First-principles data

Within r²SCAN, La2Pd4SnP3 (P-4m2) is found to have an average Bader volume of La of 21.0 Å3, an average Bader volume of Pd of 18.4 Å3, an average Bader volume of Sn of 19.7 Å3 and an average Bader volume of P of 18.5 Å3.
C<sub>4</sub>H<sub>2</sub>CuN<sub>2</sub>O<sub>2</sub> (C2/c) was studied in r2SCAN+rVV10, where its average Cu Bader charge equals 1.18 e, its average C Bader charge equals 0.63 e, its average O Bader charge equals -1.21 e, its average N Bader charge equals -0.77 e and its average H Bader charge equals 0.13 e.